At the rev-vdW-DF2 level, Ga3B5N6Sb2 in Pm, No. 6 shows a D(E) averaged from about 0.4 eV below to about 0.4 eV above E_F of 0.149 states/eV per atom.
According to r2SCAN+D3(BJ), Ti2ZrHfTe8 in P2/m, No. 10 has a D(E) averaged from about 0.4 eV below to about 0.4 eV above E_F of 0.383 states/eV per atom.
At the DFT-r2SCAN level, Ga3Nb5C in P63/mcm, No. 193 shows a D(E) averaged from about 0.4 eV below to about 0.4 eV above E_F of 0.391 states/eV per atom.
According to r2SCAN+rVV10, OsSb6O12 in R-3, No. 148 has a D(E) averaged from about 0.4 eV below to about 0.4 eV above E_F of 0.320 states/eV per atom.